Simulation summary

EtSH adsorbed on Pt(111), with a quarter layer of O in fcc hollows (2×2), coverage 0.94 per nm², intact / rev-vdW-DF2 (remark: not checked against measurements) / adsorption energy (negative if bound): -1.43 eV
NiSi2 (space group Fm-3m), Ti_Ni / PBEsol on r2SCAN geometries (remark: not checked against measurements) / solution energy (against bulk Ti and bulk Ni): 2.02 eV
rutile GeO2 (space group P42/mnm), Al on Ge's site next to Ga on Ge's site, charge -1, spin 1/2, about Cs symmetry, nucleus: Al with 6 O at 1.84 to 1.98 Å, part of the defect, 1.98 Å from the atom with the most spin / r2SCAN on HSE06 geometries / quadrupole coupling eQVzz/h of ²⁷Al: -3.58 MHz / net spin on the atom (in its Voronoi cell): -0.007 electrons
Si(100)-(2×1), with one Cl on each dimer atom, Si atom (in SiH2; bonded to 2 H, and to Cl and Si of the surface) of reacted SiH2 (turned into ClH2Si (with Cl from the slab, on Si)), coverage 0.85 per nm² / r2SCAN ΔSCF on r2SCAN+rVV10 geometries (remark: its lab check passed, but had no case like this; other products may be lower) / core-level Si 2p3/2 binding energy (from the vacuum level of the adsorbate-free surface, calibrated to one measured line): 106.17 eV / core-level Si 2p3/2 binding-energy shift (relative to the substrate's own line): 1.24 eV / initial-state part of the Si 2p3/2 shift (relative to the substrate's own line): 0.17 eV / final-state (screening) part of the Si 2p3/2 shift (relative to the substrate's own line): 1.07 eV
amorphous In-Ga oxide (In:Ga = 1:2), Ga atom (with a share of the trapped electrons; neighbours O at 1.89, 1.95 and 2.01 Å; nearest metal In at 2.78 Å; 1.53 Å from the defect) at an O vacancy (charge 0; the missing O was bonded to 3 Ga; nearest metals Ga at 1.5 Å, In at 2.2 Å, Ga at 2.8 Å, Ga at 2.9 Å and Ga at 3.4 Å) / LAK on r2SCAN geometries (remark: such values missed their lab check; a learned potential made the glass) / quadrupole coupling C_Q of ⁷¹Ga: 24.7 MHz / field-gradient asymmetry η: 0.66
hydroxylated α-Al2O3 (0001) with terminal and bridging OH densities of 5.1 and 5.1 nm⁻² respectively, reaction O-H* + InMe3 → O-InMe2* + CH4 (first ligand exchange), calculated in a cell of 1.37 square nanometers / HSE06-D3(BJ)//r2SCAN+rVV10 (remark: not checked against measurements; includes a rearrangement after desorption) / desorption energy of the gaseous product: -0.46 eV
CrSi2(0001) slab (space group P6222), C40-type, relaxed 1×1 slab of thickness 18.9 Å, cleaved between layers 2.10 Å apart, each face terminated by Cr and Si, outermost Si site / r2SCAN / outward displacement from the bulk site: 0.07 Å / lateral displacement from the bulk site: 0.05 Å / Bader charge: -0.20 e / shortest Si-Si distance: 2.423 Å / atomic magnetic moment: 0.06 μB
α-quartz SiO2(0001) with 9.7 F per nm², etch step (*O)2SiF2 + HF(g) + NH3(g) → (*O)SiF3 + *OH + NH3(g) (HF breaking the Si-O back bond, with NH3 as the proton's relay), 1.44 nm² cell / RPBE//r2SCAN+rVV10 (remark: not checked against measurements) / reaction energy (from the separated reactants to the separated products): 0.29 eV / reaction energy (from the separated reactants to the separated products, at the best site found): -0.08 eV / reaction energy (from the separated reactants to the adsorbed products, before desorption): 0.02 eV